Simulation summary

Task: estimate the DFT-r2SCAN result for NaBaAgGeS4 [I-4].
Answer: 4d-projected electron count per Ag site in the occupied bands 9.8, silver 4d band centre (filled states only, valence band top at zero) -3.32 eV, 5p-projected electron count per Ba site in the occupied bands 6.0, barium 5p band centre (filled states only, valence band top at zero) -12.95 eV, 4s-projected electron count per Ge site in the occupied bands 1.2 and germanium 4s band centre (filled states only, valence band top at zero) -10.50 eV

Q: What does DFT-r2SCAN give for TaNi3S4 [P-43m]?
A: The 3d-projected electron count per Ni site in the occupied bands is 8.7, the occupied Ni 3d band centre relative to E_F is -1.86 eV, the 5d-projected electron count per Ta site in the occupied bands is 4.2, the 3p-projected electron count per S site in the occupied bands is 4.5 and the occupied S 3p band centre relative to E_F is -4.28 eV.